PuCl3 in P6_3/m, +4.5% biaxial strain parallel to (0001)
functional: BLYP+U
magnetic moment: 1.25 μB per atom

AgCoZnGa in F-43m
functional: PBEsol+SOC
magnetic moment: 0.15 μB per atom

MnGa4 in Im-3m
functional: HISS
magnetic moment: 0.00 μB per atom

AgPtNiZn in I-4m2, in the unit cell of MgPtNiZn
functional: v2-sregTM
magnetic moment: 0.00 μB per atom